BEEF-vdW gives Ca₃MgTi₄O₁₂ (calcium magnesium titanium oxide) in Pm a formation energy from the elements of -3.14 eV atom⁻¹.
GGA-PBEsol gives CoNi5Al9 in R3 a formation energy from the elements of -0.60 eV atom⁻¹.
GGA-PBEsol gives Co2NiPd2Si10 in Immm a formation energy from the elements of -0.45 eV atom⁻¹.
mBEEF predicts that CaPb2SnS4 in P2/m has a formation energy from the elements of -0.95 eV atom⁻¹.